{"formula": "ZnYAl4", "sg": "Immm, no. 71", "xc": "DFT-PBEsol", "density [g/cm³]": 3.935, "mean nearest-neighbour distance [Å]": 2.741, "cell length a [Å]": 4.361, "unit-cell edge length b [Å]": 5.981, "lattice constant c [Å]": 8.485, "average distance from the Zn site to its 14 nearest neighbors [Å]": 3.043}
{"formula": "HfPtZn2", "sg": "Fm-3m, no. 225", "xc": "DFT-r2SCAN", "density [g/cm³]": 13.66, "mean nearest-neighbour distance [Å]": 2.710, "cell length a [Å]": 6.259, "average distance from the Zn site to its 12 nearest neighbors [Å]": 2.850}